First-principles data

| Crystal | Space group | Case | Functional | Remark | Result |
|---|---|---|---|---|---|
| α-cobalt | P6_3/mmc, No. 194 | uniaxial [1-100] strain of +1% | HSE06 | doubtful: the cell isn't fully relaxed | lowest optical phonon frequency at Γ (imaginary shown as negative) 56.80 1/cm |
| Nb2Ti2C3 | R3m | - | PBEsol | - | lowest optical phonon frequency at Γ (imaginary shown as negative) 79.17 1/cm |
| Ba2SrRuO6 | I4/m | -0.5% biaxial strain in the (001) plane | PET-OMat-S (machine-learned potential) | not the ground state | lowest optical phonon frequency at Γ (imaginary shown as negative) 42.30 1/cm |
| trigonal CdHg2ZnTe4 | P3m1, No. 156 | - | r²SCAN | - | lowest optical phonon frequency at Γ (imaginary shown as negative) 17.27 1/cm |
| tetragonal BeGeSb2 | I-42d, No. 122 | - | r²SCAN | - | lowest optical phonon frequency at Γ (imaginary shown as negative) 72.79 1/cm; lattice thermal conductivity (κxx + κyy + κzz)/3 at 300 K 36.85 W/(m K); κL (⊥ c, 300 K) 36.69 W/(m K); κl,avg (300 K, no isotope scattering) 38.94 W/(m K) |
| triclinic MgBeSn2P2As2 | P1, No. 1 | under biaxial strain of +3% in the (001) plane, other dimensions fixed | r²SCAN | - | lowest optical phonon frequency at Γ (imaginary shown as negative) 86.97 1/cm |
| orthorhombic Ta2AlCo5 | C222, No. 21 | uniaxial [100] strain of -1.2% | MACE-MPA-0 (machine-learned potential) | - | lowest optical phonon frequency at Γ (imaginary shown as negative) 73.68 1/cm |
| rhombohedral MgCdO2 | R3m, No. 160 | - | PET-MAD-S 1.6 (machine-learned potential) | - | lowest optical phonon frequency at Γ (imaginary shown as negative) 88.39 1/cm; lattice thermal conductivity (κxx + κyy + κzz)/3 at 300 K 26.59 W/(m K); κL (⊥ c, 300 K) 31.68 W/(m K); c-axis κ_lat at 300 K 16.42 W/(m K); κl,avg (300 K, no isotope scattering) 28.60 W/(m K) |